Computed values

With r2SCAN, we obtain for Cs2PbBrI3 (Immm) (+0.8% biaxial strain in the (001) plane) a mean atomic volume of 52.3 A^3/atom.